Calculated properties

Ru7Rh2Pt5 (space group No. 156)
functional: PBEsol
average DOS within approximately ±0.4 eV of the Fermi level: 1.172 states/eV per atom

TiSn3S4Se4 (space group No. 12), biaxially strained by +2% in the (010) plane
functional: revTPSS
average DOS within approximately ±0.4 eV of the Fermi level: 0.244 states/eV per atom

Chevrel-phase LiMo6Se8, uniaxially strained by +3% along [1-100], zero transverse strain
functional: GFN1-xTB (tight binding)
average DOS within approximately ±0.4 eV of the Fermi level: 0.691 states/eV per atom

Hf2CN (space group No. 12), R-3m ordered phase
functional: PBE
average DOS within approximately ±0.4 eV of the Fermi level: 0.229 states/eV per atom
ΔE vs. C2/m order: -7.308 meV/atom